First-principles data

Na₂AuInP₂ [P-4m2, tetragonal]
functional: PET-OMAD-S (machine-learned potential)
remark: without LO-TO splitting
highest optical phonon frequency at Γ: 276 cm⁻¹

cubic perovskite KTaO₃
functional: DFT-LDA
remark: without LO-TO splitting
highest optical phonon frequency at Γ: 564 cm⁻¹
experimental value: highest zone-centre phonon 838 cm⁻¹ (cubic perovskite, 295 K, infrared reflectance)

Co₇GeSi [P3m1, trigonal]
functional: MACE-MPA-0 (machine-learned potential)
remark: without LO-TO splitting
highest optical phonon frequency at Γ: 297 cm⁻¹

LiGaS₂ [P-3m1, trigonal], biaxial ε∥ = +3%, (0001) plane
functional: GGA-PBEsol
remark: without LO-TO splitting
highest optical phonon frequency at Γ: 362 cm⁻¹

RbInTe₂ [I4/mcm, tetragonal]
functional: GGA-PBE
remark: without LO-TO splitting
highest optical phonon frequency at Γ: 176 cm⁻¹

Cd4Zn2S3Se3 [P3m1]
functional: Stillinger-Weber (force field)
remark: without LO-TO splitting
highest optical phonon frequency at Γ: 423 cm⁻¹

AlBN₂ [R3m, rhombohedral], biaxial ε∥ = -2%, (0001) plane
functional: r²SCAN
remark: without LO-TO splitting
highest optical phonon frequency at Γ: 1032 cm⁻¹

MgCd3S2Se2 [P3m1]
functional: GGA-PBEsol
remark: without LO-TO splitting
highest optical phonon frequency at Γ: 353 cm⁻¹

SnSi₇ [P-43m, cubic], biaxial ε∥ = +0.5%, (001) plane
functional: GGA-PBE
remark: without LO-TO splitting
highest optical phonon frequency at Γ: 467 cm⁻¹

YTiSi [P4/nmm]
functional: GGA-PBE
remark: without LO-TO splitting
highest optical phonon frequency at Γ: 292 cm⁻¹

Al2PAs [R3m]
functional: WC
remark: without LO-TO splitting
highest optical phonon frequency at Γ: 422 cm⁻¹

TiAu [Pm-3m, cubic], fixed TiZn cell
functional: MACE-MPA-0 (machine-learned potential)
remark: without LO-TO splitting
highest optical phonon frequency at Γ: 188 cm⁻¹